revPBE gives Ca₃MgF₈ (Pm3̄m) (remark: doubtful: the cell and its end members may not have kept one structure) a formation energy referenced to the Fm3̄m phases of CaF₂ and MgF₂ of 27.35 meV atom⁻¹.

PBE+D3 predicts that CaMgF₄ (P4/mmm) (remark: doubtful: the cell and its end members may not have kept one structure) has a formation energy referenced to the Fm3̄m phases of CaF₂ and MgF₂ of 42.42 meV atom⁻¹.

AM05 gives CaMg₃F₈ (Pm3̄m) (remark: doubtful: the cell and its end members may not have kept one structure) a formation energy referenced to the Fm3̄m phases of CaF₂ and MgF₂ of 35.63 meV atom⁻¹.